Calculated properties

| Formula | Space group | Functional | Result |
|---|---|---|---|
| half-Heusler ZrIrSb | - | the study of doping limits (r²SCAN+rVV10, against HSE06's band edges) | p-type doping limit above the valence-band top -0.45 eV; n-type doping limit below the conduction-band bottom 0.06 eV |
| monoclinic BiSbSe<sub>2</sub>S | C2/m, monoclinic | r²SCAN+D4 | density 6.13 g/cm³ |